DFT results

Cl₃CsRa (Pnma); DFT-HSE06; computed band gap: 6.13 eV
KUOsO6 (F-43m); r2SCAN+U; computed band gap: 0.19 eV